Within B2GP-PLYP-D3(BJ)//ωB97X-D3(BJ), the electron-attachment-induced fragmentation of vapor-phase RuCl(OH) into Ru(OH)⁻ and neutral Cl (remark: not checked against measurements; a ground state's spin is unsure) is found to have a thermochemical onset at 0 K of 3.20 eV.

the dissociative (e,2e) reaction of gas-phase ZrCl$_2$Br leading to neutral ZrCl$_2$ and the Br⁺ ion was studied in r²SCAN-D4//ωB97X-D3(BJ) (remark: not checked against measurements), where its thermochemical onset at 0 K equals 16.46 eV.

electron-impact ion-pair formation from gas-phase ZrO(OH)$_2$ giving Zr(OH)$_2$⁺ and O⁻ was studied in B2GP-PLYP-D3(BJ)//ωB97X-D3(BJ) (remark: not checked against measurements), where its thermochemical onset at 0 K equals 12.33 eV.

dissociative electron attachment to gas-phase TaF yielding F⁻ and Ta was studied in CCSD(T)//ωB97X-D3(BJ) (remark: not checked against measurements; includes a large, rough spin-orbit shift; spin-contaminated; an atom's spin-orbit lowering may be too small), where its thermochemical onset at 0 K equals 2.66 eV.

the gas-phase dissociative ionization e⁻ + Ta(CH2Ph)Cl4 → TaCl4⁺ + CH2Ph + 2 e⁻ was studied in r²SCAN-D4//ωB97X-D3(BJ) (remark: not checked against measurements), where its thermochemical onset at 0 K equals 8.91 eV.

Within B2GP-PLYP-D3(BJ)//ωB97X-D3(BJ), the gas-phase dissociative ionization e⁻ + XeF4 → XeF3⁺ + F + 2 e⁻ (remark: not checked against measurements) is found to have a thermochemical onset at 0 K of 13.09 eV.

the gas-phase dissociative ionization e⁻ + LuMe2 → LuMe⁺ + CH3 + 2 e⁻ was studied in PBE0-D3(BJ)//ωB97X-D3(BJ) (remark: not checked against measurements), where its thermochemical onset at 0 K equals 8.57 eV.

the gas-phase DEA channel RuH(PF$_3$)$_3$ + e⁻ → RuH(PF$_3$)$_2$⁻ + PF$_3$ was studied in B2GP-PLYP-D3(BJ)//ωB97X-D3(BJ) (remark: not checked against measurements), where its thermochemical onset at 0 K equals -0.63 eV.

electron-impact dissociative attachment of FeF$_2$(CO)$_2$ gas forming FeF(CO)$_2$ and F⁻ was studied in PBE0-D3(BJ)//ωB97X-D3(BJ) (remark: not checked against measurements; a ground state's spin is unsure), where its thermochemical onset at 0 K equals 1.12 eV.

the gas-phase dissociative electron attachment e⁻ + SnH2(OMe) → SnH2⁻ + OCH3 was studied in ωB97M-V//ωB97X-D3(BJ) (remark: not checked against measurements), where its thermochemical onset at 0 K equals 0.98 eV.

the gas-phase dissociative electron attachment e⁻ + InHBr → InBr + H⁻ was studied in CCSD(T)//ωB97X-D3(BJ) (remark: not checked against measurements), where its thermochemical onset at 0 K equals 0.03 eV.

Within B2GP-PLYP-D3(BJ)//ωB97X-D3(BJ), the gas-phase dissociative ionization e⁻ + CF2Br2 → CFBr2 + F⁺ + 2 e⁻ (remark: this method's mean absolute error is over its lab check's limit) is found to have a thermochemical onset at 0 K of 22.10 eV.